interface of AlₓGa₁₋ₓN (x = 0.625) with AlₓGa₁₋ₓN (x = 0.5) on GaN(0001)
functional: HSE06 + spin-orbit coupling
CBO (Al₀.₅Ga₀.₅N relative to Al₀.₆₂₅Ga₀.₃₇₅N): -0.170 eV
calculated band gap E_g of Al₀.₆₂₅Ga₀.₃₇₅N: 4.31 eV
calculated band gap E_g of Al₀.₅Ga₀.₅N: 4.12 eV

In(101) (I4/mmm)/NdMg₂(110) (Fd3̄m) interface, fit 3
functional: r²SCAN+rVV10
interface separation energy: 2.10 J/m^2
shortest film–substrate distance: 2.92 angstrom
contact potential difference (CPD): 0.768 eV

HfS₂(0001) (P3̄m1) with a Ti₃Al(0001) (P6₃/mmc) overlayer
functional: r²SCAN+rVV10 with HSE06 band edges
remark: this method failed a lab check: a barrier's change between two metals on one substrate
n-type Schottky barrier height: 0.183 eV
p-type Schottky barrier height: 1.66 eV

HoAs(100) (Fm3̄m)/ZnSe₂(100) (Pa3̄) interface, fit 2
functional: r²SCAN+rVV10
shortest film–substrate distance: 2.43 angstrom
dipole-induced potential shift at the interface: -0.512 eV